DFT results

According to transition-state theory on r2SCAN+rVV10, the reaction O-H* + MoCl5 → O-MoCl4* + HCl at a full inhibitor layer of 3-hexyne (bound by hexyne + H* → C6H11*; 2.5 per nm²), less one molecule per cell, on amorphous HfO2 with 6.7×10¹⁴ OH/cm² (1.19 nm² cell, gas at 10 Pa) (remark: not checked against measurements; from a constrained structure, not a true saddle; one patch of a glass that a learned potential made; the true top may be higher; with estimated vibrations) has an Arrhenius activation energy of the reaction from the adsorbed state at 400 °C of 0.37 eV, a log10 of the prefactor of the reaction from the adsorbed state in s⁻¹ at 400 °C of 12.9, a log10 k_fwd (k_fwd in s⁻¹, adsorbed reactant) at 400 °C of 10.1 and a lg of the reactive collision probability at the surface at 400 °C of 0.0.
According to transition-state theory on optB88-vdW//r2SCAN+rVV10, the reaction Mo(CO)6 → Mo(CO)5* + CO at a full inhibitor layer of butyl(dimethylamino)dimethylsilane (bound by SiMe2(nBu)(NMe2) + H* → SiC6H15* + C2H7N; 2.1 per nm²), less one molecule per cell, on amorphous SiO2 with 4.1×10¹⁴ OH/cm² (1.45 nm² cell, gas at 10 Pa) (remark: not checked against measurements; one patch of a glass that a learned potential made; the slab has a lower form; with estimated vibrations) has an Arrhenius activation energy of the reaction from the adsorbed state at 250 °C of 1.29 eV, a log10 k_fwd (k_fwd in s⁻¹, adsorbed reactant) at 250 °C of -0.2, a log10 of the reverse rate constant in s⁻¹ at 250 °C of 8.0, an EA (Arrhenius) for volatile product desorption at 250 °C of 0.20 eV, a log10 of the desorption rate constant of the gaseous product in s⁻¹ at 250 °C of 11.6 and a lg of the reactive collision probability at the surface at 250 °C of -10.3.
At the transition-state theory on optB88-vdW//r2SCAN+rVV10 level, the reaction [C2H3O2]* + HfCp2Cl2 → Cl* + [C2H3O2]Hf(C5H5)2Cl* (HfCp2Cl2 = dichlorobis(cyclopentadienyl)hafnium) at a full inhibitor layer of acetic acid (bound by AcOH → C2H3O2* + ½ H2; 6.7 per nm²), less one molecule per cell, on clean Cu(111) surface (1.48 nm² cell, gas at 10 Pa) (remark: not checked against measurements; with estimated vibrations) shows an Arrhenius activation energy of the reaction from the adsorbed state at 250 °C of 1.14 eV, a log10 k_fwd (k_fwd in s⁻¹, adsorbed reactant) at 250 °C of 1.6, a log10 of the reverse rate constant in s⁻¹ at 250 °C of -2.9 and a lg of the reactive collision probability at the surface at 250 °C of -9.7.
At the transition-state theory on rev-vdW-DF2//r2SCAN+rVV10 level, the reaction [C4H9S]* + Zr(NMe2)4 → NMe2* + [C4H9S]Zr(NMe2)3 (Zr(NMe2)4 = tetrakis(dimethylamido)zirconium) at a full inhibitor layer of butanethiol (bound by BuSH → C4H9S* + ½ H2; 5.6 per nm²), less one molecule per cell, on clean (100) surface of TiN (1.78 nm² cell, gas at 10 Pa) (remark: not checked against measurements; a higher saddle may lie on the way; from a constrained structure, not a true saddle; its electronic state is in doubt; the reference layer relaxed to a lower form; with estimated vibrations) shows an Arrhenius activation energy of the reaction from the adsorbed state at 250 °C of 3.43 eV and a log10 k_fwd (k_fwd in s⁻¹, adsorbed reactant) at 250 °C of -25.6.
At the transition-state theory on ωB97M-V//r2SCAN+rVV10 level, the reaction N-H* + HfCp(NMe2)3 → N-Hf(C5H5)(NMe2)2* + HNMe2 (HfCp(NMe2)3 = (cyclopentadienyl)tris(dimethylamido)hafnium) at a full inhibitor layer of acetic acid (bound by AcOH + NH2* → C2H3O2* + NH3; 4.3 per nm²), less one molecule per cell, on amorphous Si3N4 with 4.3×10¹⁴ cm⁻² NH2 and 4.3×10¹⁴ cm⁻² NH (1.16 nm² cell, gas at 10 Pa) (remark: not checked against measurements; its edge-sharing tetrahedra may be unusually reactive; one patch of a glass that a learned potential made; the slab has a lower form; with estimated vibrations) shows an Arrhenius activation energy of the reaction from the adsorbed state at 250 °C of 1.40 eV, a log10 k_fwd (k_fwd in s⁻¹, adsorbed reactant) at 250 °C of -3.1, a log10 of the reverse rate constant in s⁻¹ at 250 °C of 4.9 and a lg of the reactive collision probability at the surface at 250 °C of -12.7.
At the transition-state theory on rev-vdW-DF2//r2SCAN+rVV10 level, the reaction aniline → NHPh* + H* (by N-H scission) on bare W(110) (1.13 nm² cell, gas at 10 Pa) (remark: this method missed its lab check on sticking probabilities) shows an Arrhenius activation energy of the reaction from the adsorbed state at 250 °C of 0.73 eV, a log10 k_fwd (k_fwd in s⁻¹, adsorbed reactant) at 250 °C of 6.4, a log10 of the reverse rate constant in s⁻¹ at 250 °C of 3.0 and a lg of the reactive collision probability at the surface at 250 °C of 0.0.
At the transition-state theory on rev-vdW-DF2//r2SCAN+rVV10 level, the reaction RuO4 → RuO3* + O* at a full inhibitor layer of acetic acid (bound by AcOH → C2H3O2* + ½ H2; 7.6 per nm²), less one molecule per cell, on clean Ru(0001) surface (1.57 nm² cell, gas at 10 Pa) (remark: not checked against measurements; its electronic state is in doubt; with estimated vibrations) shows an Arrhenius activation energy of the reaction from the adsorbed state at 250 °C of 0.74 eV, a log10 k_fwd (k_fwd in s⁻¹, adsorbed reactant) at 250 °C of 6.0 and a log10 of the site-normalized forward reaction rate in s⁻¹ at 250 °C, treating the reaction as irreversible of 4.2.
According to transition-state theory on HSE06-D3(BJ)//r2SCAN+rVV10, the reaction O-H* + Ru(EtCp)2 → O-Ru(EtCp)* + EtCpH (Ru(EtCp)2 = bis(ethylcyclopentadienyl)ruthenium) at a full inhibitor layer of bis(dimethylamino)dimethylsilane (bound by SiMe2(NMe2)2 + H* → SiC4H12N* + C2H7N; 1.8 per nm²), less one molecule per cell, on amorphous Al2O3 with 7.2×10¹⁴ OH/cm² (1.11 nm² cell, gas at 10 Pa) (remark: not checked against measurements; an unconfirmed saddle; one patch of a glass that a learned potential made; the slab has a lower form; with estimated vibrations) has an Arrhenius activation energy of the reaction from the adsorbed state at 250 °C of 2.15 eV, a log10 k_fwd (k_fwd in s⁻¹, adsorbed reactant) at 250 °C of -8.7, a log10 of the reverse rate constant in s⁻¹ at 250 °C of 11.1 and a lg of the reactive collision probability at the surface at 250 °C of -15.7.